Calculations on Ga<sub>4</sub>Al<sub>2</sub>PSb<sub>5</sub> (space group P3m1) (+0.75% uniaxial strain along [1-100]) with r2SCAN meta-GGA yield an energy relative to the unstrained structure of 0.449 meV atom⁻¹ and a σ (uniaxial, tension positive) of 0.726 GPa.
With DFT (PBEsol), we obtain for thortveitite-type indium digermanate (space group C2/m) (-1.2% biaxial strain in the (100) plane) an energy relative to the unstrained structure of 2.018 meV atom⁻¹ and an average in-plane stress (tensile positive) of -1.915 GPa.
Calculations on TaSi2 (space group C2/m) (-3% uniaxial strain along [001]) with PET-OMAD-S (machine-learned potential) yield an energy relative to the unstrained structure of 9.904 meV atom⁻¹ and a σ (uniaxial, tension positive) of -6.270 GPa.
With DFT (PBEsol), we obtain for wurtzite indium monoarsenide (+2% uniaxial strain along [0001]) an energy relative to the unstrained structure of 3.073 meV atom⁻¹ and a σ (uniaxial, tension positive) of 1.904 GPa.
Calculations on ordered GaTe<sub>0.125</sub>Se<sub>0.5</sub>S<sub>0.375</sub> (space group P3m1) (-1.6% biaxial strain in the (0001) plane) with r2SCAN+D3(BJ) yield an energy relative to the unstrained structure of 5.371 meV atom⁻¹ and an average in-plane stress (tensile positive) of -2.188 GPa.
With DFT (PBEsol), we obtain for β-mercury(II) sulfide (space group F-43m) (-1.2% uniaxial strain along [111]) an energy relative to the unstrained structure of 0.746 meV atom⁻¹ and a σ (uniaxial, tension positive) of -0.763 GPa.
Calculations on ordered Ge<sub>6.5</sub>Si<sub>0.5</sub>C (space group Cm) (-3% uniaxial strain along [001]) with r2SCAN meta-GGA yield an energy relative to the unstrained structure of 8.946 meV atom⁻¹ and a σ (uniaxial, tension positive) of -4.985 GPa.
Calculations on the copper mercury titanium sulfide Cu<sub>2</sub>HgTiS<sub>4</sub> (space group I-42m) (+0.75% uniaxial strain along [100]) with SevenNet-l3i5 (machine-learned potential) yield an energy relative to the unstrained structure of 0.092 meV atom⁻¹ and a σ (uniaxial, tension positive) of 0.195 GPa.
Calculations on brownmillerite Sr<sub>2</sub>Fe<sub>2</sub>O<sub>5</sub> (space group Pbcm) (-0.8% uniaxial strain along [010]) with SevenNet-0 (machine-learned potential) yield an energy relative to the unstrained structure of 0.306 meV atom⁻¹ and a σ (uniaxial, tension positive) of -0.837 GPa.
With PET-MAD-S 1.6 (machine-learned potential), we obtain for intermetallic TaTiRu<sub>2</sub> (space group Pmma) (+1% biaxial strain in the (010) plane) an energy relative to the unstrained structure of 2.919 meV atom⁻¹ and an average in-plane stress (tensile positive) of 2.983 GPa.
With vdW-DF2, we obtain for Ge<sub>2</sub>Si<sub>7</sub>C (space group Imm2) (+3% shear strain between [010] and [100]) an energy relative to the unstrained structure of 2.866 meV atom⁻¹ and a shear stress τ of 1.537 GPa.
With PET-OMat-S (machine-learned potential), we obtain for intermetallic Ti<sub>2</sub>WAl<sub>2</sub> (space group C2/m) (+1.2% biaxial strain in the (001) plane) an energy relative to the unstrained structure of 3.793 meV atom⁻¹ and an average in-plane stress (tensile positive) of 3.079 GPa.
With DFT (PBEsol), we obtain for SnPb<sub>4</sub>S<sub>2</sub>Te<sub>3</sub> (space group I4mm) (+1.6% biaxial strain in the (001) plane, other dimensions held) an energy relative to the unstrained structure of 5.885 meV atom⁻¹ and an average in-plane stress (tensile positive) of 1.917 GPa.
Calculations on AuCuBr6 (space group R-3) (-3% biaxial strain in the (0001) plane, other dimensions held) with PET-OMat-S (machine-learned potential) yield an energy relative to the unstrained structure of 6.288 meV atom⁻¹ and an average in-plane stress (tensile positive) of -1.248 GPa.
Calculations on C<sub>3</sub>H<sub>9</sub>ClSi (space group P2<sub>1</sub>/m) (+3.6% shear strain between [001] and [010]) with r2SCAN+D3(BJ) yield an energy relative to the unstrained structure of 0.138 meV atom⁻¹ and a shear stress τ of 0.124 GPa.
With PET-OMat-S (machine-learned potential), we obtain for Mo<sub>4</sub>GaTe<sub>4</sub>Se<sub>4</sub> (space group F-43m) (+1.5% biaxial strain in the (001) plane, other dimensions held) an energy relative to the unstrained structure of 4.401 meV atom⁻¹ and an average in-plane stress (tensile positive) of 1.839 GPa.
Calculations on the indium gallium aluminum nitride InGa<sub>3</sub>Al<sub>2</sub>N<sub>6</sub> (space group C222) (-3% biaxial strain in the (001) plane, other dimensions held) with DFT (PBEsol) yield an energy relative to the unstrained structure of 28.18 meV atom⁻¹ and an average in-plane stress (tensile positive) of -13.74 GPa.
With PET-MAD-S 1.6+D3(BJ) (machine-learned potential), we obtain for C<sub>3</sub>H<sub>3</sub>N<sub>7</sub>O<sub>3</sub> (space group P-1) (-1.6% biaxial strain in the (100) plane) an energy relative to the unstrained structure of 0.481 meV atom⁻¹ and an average in-plane stress (tensile positive) of -0.477 GPa.
Calculations on tetragonal InTe (space group I4/mcm) (-2.4% biaxial strain in the (100) plane) with r2SCAN+SOC yield an energy relative to the unstrained structure of 6.089 meV atom⁻¹ and an average in-plane stress (tensile positive) of -1.260 GPa.
With r2SCAN+D3(BJ), we obtain for C<sub>4</sub>H<sub>4</sub>GaI<sub>3</sub>N<sub>2</sub> (space group P-1) (+0.8% biaxial strain in the (001) plane) an energy relative to the unstrained structure of 0.135 meV atom⁻¹ and an average in-plane stress (tensile positive) of 0.135 GPa.
Calculations on intermetallic TiRuAl<sub>2</sub> (space group F-43m) (+0.75% biaxial strain in the (111) plane) with MACE-MPA-0 (machine-learned potential) yield an energy relative to the unstrained structure of 1.415 meV atom⁻¹ and an average in-plane stress (tensile positive) of 2.012 GPa.
With MACE-MPA-0 (machine-learned potential), we obtain for intermetallic MoRu<sub>3</sub>Ni<sub>2</sub> (space group Amm2) (+2% uniaxial strain along [100], other dimensions held) an energy relative to the unstrained structure of 7.403 meV atom⁻¹ and a σ (uniaxial, tension positive) of 8.637 GPa.
Calculations on intermetallic NiCu<sub>2</sub>Sn<sub>4</sub> (space group R-3m) (-3% biaxial strain in the (0001) plane) with MACE-MPA-0 (machine-learned potential) yield an energy relative to the unstrained structure of 12.33 meV atom⁻¹ and an average in-plane stress (tensile positive) of -3.172 GPa.
Calculations on PbCd2ZnSe4 (space group Cm) (+0.8% biaxial strain in the (010) plane) with r2SCAN meta-GGA yield an energy relative to the unstrained structure of 0.693 meV atom⁻¹ and an average in-plane stress (tensile positive) of 0.553 GPa.
Calculations on BaPd<sub>2</sub>AsSb (space group I4/mmm) (+6.75% shear strain between [001] and [110]) with PET-OMAD-S (machine-learned potential) yield an energy relative to the unstrained structure of 12.45 meV atom⁻¹ and a shear stress τ of 2.652 GPa.
Calculations on ordered Zr<sub>0.25</sub>Ti<sub>0.75</sub>O<sub>2</sub> (space group Pm) (+2.4% uniaxial strain along [010]) with rigid-ion Morse (force field) yield an energy relative to the unstrained structure of 6.157 meV atom⁻¹ and a σ (uniaxial, tension positive) of 6.786 GPa.
With PET-OMat-S (machine-learned potential), we obtain for the platinum zinc germanide PtZn<sub>2</sub>Ge (space group P6<sub>3</sub>/mmc) (-3% biaxial strain in the (0001) plane) an energy relative to the unstrained structure of 26.66 meV atom⁻¹ and an average in-plane stress (tensile positive) of -9.360 GPa.
Calculations on the lead cadmium selenide Pb<sub>3</sub>CdSe<sub>4</sub> (space group P4/mmm) (-4.5% uniaxial strain along [110]) with GFN1-xTB (tight binding) yield an energy relative to the unstrained structure of 39.47 meV atom⁻¹ and a σ (uniaxial, tension positive) of -11.43 GPa.
With PET-OMat-S (machine-learned potential), we obtain for the gallium tin telluride Ga<sub>2</sub>SnTe (space group I-42d) (+3% uniaxial strain along [100], other dimensions held) an energy relative to the unstrained structure of 4.503 meV atom⁻¹ and a σ (uniaxial, tension positive) of 1.487 GPa.
With MACE-MPA-0 (machine-learned potential), we obtain for the magnesium mercury sulfide MgHg<sub>2</sub>S<sub>3</sub> (space group Cc) (+2.4% uniaxial strain along [010], other dimensions held) an energy relative to the unstrained structure of 3.570 meV atom⁻¹ and a σ (uniaxial, tension positive) of 1.828 GPa.
With r2SCAN meta-GGA, we obtain for Zr<sub>2</sub>TiPd<sub>2</sub>Ni<sub>2</sub>As<sub>4</sub> (space group Pm) (+3% biaxial strain in the (001) plane) an energy relative to the unstrained structure of 19.50 meV atom⁻¹ and an average in-plane stress (tensile positive) of 6.029 GPa.
With DFT (PBEsol), we obtain for the lanthanum iron aluminum oxide La<sub>3</sub>FeAl<sub>2</sub>O<sub>9</sub> (space group Cmmm) (-0.8% uniaxial strain along [010]) (remark: doubtful) an energy relative to the unstrained structure of 0.668 meV atom⁻¹ and a σ (uniaxial, tension positive) of -2.571 GPa.